Calculated properties

formula; space group; method; remark; formation energy per atom [eV atom⁻¹]
tetragonal InYAl2N4; No. 82; GGA-PBEsol; -; -1.09
tetragonal InGa2As3; No. 119; GGA-PBEsol; -; -0.25
WTaGe2Si2; P4/mmm; r²SCAN; -; -0.17
cubic Ca3GeP; No. 221; GGA-PBEsol; -; -0.59
tetragonal CdPbSe2; No. 115; GGA-PBEsol; -; -0.38
trigonal ScAgS2; No. 156; SevenNet-0 (machine-learned potential); -; -1.23
Al3NP2; P3m1; PBEsol+D3(BJ); doubtful: it includes the strain energy of another functional's geometry; -0.55
Na3VSe4; I-43m; GGA-PBEsol; -; -0.87